{"compound": "amorphous InGaZnO4 of low density (5.24 g/cm³)", "system": "O atom (bonded to 3 In and 1 Zn at 2.11 to 2.29 Å), defect-free, quenched sample 7", "method": "LAK on r2SCAN geometries", "remark": "such values missed their lab check; a learned potential made the glass; the sign means little, as η is near 1", "¹⁷O quadrupolar coupling constant C_Q [MHz]": 2.91}